According to PW91, α-tungstic oxide [P4/nmm, no. 129] has a lowest optical phonon frequency at Γ (imaginary shown as negative) of -182.0 1/cm.
According to PET-MAD-S 1.6 (machine-learned potential), CaH4Rb2 [I4/mmm, no. 139] (-2% biaxial strain parallel to (110)) has a lowest optical phonon frequency at Γ (imaginary shown as negative) of 60.59 1/cm.
At the SevenNet-0 (machine-learned potential) level, CrN5Ti4 [Immm, no. 71] shows a lowest optical phonon frequency at Γ (imaginary shown as negative) of 88.02 1/cm.
At the LDA level, CuGaCl2Br2 [Cm] shows a lowest optical phonon frequency at Γ (imaginary shown as negative) of 45.35 1/cm.